Computed values

Task: estimate the GGA-PBEsol result for Pb4SSeTe2 [R3m].
Answer: electron effective mass 0.12 m_e